At the r2SCAN+rVV10//rev-vdW-DF2 level, the reaction Si2H6* → SiH3SiH2* + H* on Si-terminated MnP-type RhSi(011) (axes b < a < c) precovered with 4.4 CH2CHCH2 per nm² (1.58 nm² cell) (remark: not checked against measurements; an adsorbed state may be short-lived; the layer rearranges into a higher form than its reference, and a lower one may exist) shows a reaction energy (each species adsorbed separately) of -1.25 eV.

At the rev-vdW-DF2 level, the reaction BC* → B* + C* on Al/Co-terminated CoAl(110) (remark: not checked against measurements) shows a reaction energy (each species adsorbed separately) of -0.75 eV.

At the HSE06-D3(BJ)//r2SCAN+rVV10 level, the etch step *Al + *OH + HI(g) → *Al-I + H2O(g) (HI turning OH into H2O) on AlN(0001), with OH on three in four of the top Al atoms and H2O on the rest (1.00 nm² cell) (remark: not checked against measurements; other bonds change too; the polar slab has an unscreened field; the surface is metastable, as it has a lower form) shows a reaction energy (from the separated reactants to the separated products) of -0.39 eV.

At the HSE06-D3(BJ)//r2SCAN+rVV10 level, the reaction In(CH3)3(g) → In(CH3)2* + CH3* (dissociative adsorption) at neighbouring atoms of two dimers in one row (bare Si and bare Si) on 2×1-reconstructed Si(001), otherwise H-terminated (2.36 nm² cell) (remark: not checked against measurements) shows a reaction energy (from the separated reactants to the product) of -3.43 eV.

At the r2SCAN+rVV10//rev-vdW-DF2 level, Ru(CH₃CH(CH₂)CH₃)F₄* -> Ru(CH₃C(CH₂)CH₃)F₄* + H* on RuAl(110), Al/Ru terminated (remark: this method puts whole depositions too far uphill; the slab's lower magnetic state isn't used) shows a reaction energy (each species adsorbed separately) of -0.80 eV.

At the RPBE//r2SCAN+rVV10 level, the reaction H2O → OH* + H* (dissociative adsorption) on bare TiN(100) (1.16 nm² cell) (remark: not checked against measurements) shows a reaction energy (from the separated reactants to the product, at the best site found) of -0.43 eV.

At the r2SCAN+rVV10 level, the reaction Ge-Se + H2S → Ge-SH + H-Se of one molecule with one Ge-Se bond in non-crystalline GeSe₂ (at one 2.4 Å bond picked for a low transition state, with the attacked Ge bonded to 4 Se, and the leaving Se to 2 Ge at an angle of 81° to the bond) (remark: this method missed its lab check on reaction energies; a learned potential made the glass) shows a reaction energy (from the free gas and the empty glass, negative if favourable) of 0.08 eV.

At the rev-vdW-DF2 level, the reaction CHCHCCHCHCHC* → CCHCHCHC* + C2H2* on Pt(111) (remark: not checked against measurements) shows a reaction energy (each species adsorbed separately) of -0.02 eV.

According to rev-vdW-DF2, SiBr₂N(CH₃)₂* dissociation to N(CH₃)₂* + SiBr₂* on Mo₅Si₃(110)-Si (remark: not checked against measurements) has a reaction energy (each species adsorbed separately) of -0.59 eV.

According to rev-vdW-DF2//r2SCAN+rVV10, the reaction Mo(CO)6 → Mo(CO)5* + CO* (dissociative adsorption) on clean Ir(111) (1.02 nm² cell) (remark: not checked against measurements; other bonds change too) has a reaction energy (from the separated reactants to the product) of -3.62 eV.

According to optB88-vdW//rev-vdW-DF2, the reaction SiH2Cl2* → SiHCl2* + H* on Ni/Si-terminated NiSi(111) precovered with 1.3 iPr-amd per nm² (1.54 nm² cell, iPr-amd: N,N'-diisopropylacetamidinate) (remark: not checked against measurements) has a reaction energy (each species adsorbed separately) of -1.02 eV.

At the RPBE//r2SCAN+rVV10 level, the etch step F2(g) → F (on 1 Hf) + F (on 2 Hf), with the surface's O-Hf and O-O formed, and Hf-O parted (F2 breaking its F-F bond) on bare monoclinic HfO2(-111) (1.31 nm² cell) (remark: not checked against measurements; other bonds change too) shows a reaction energy (from the separated reactants to the product) of -2.48 eV.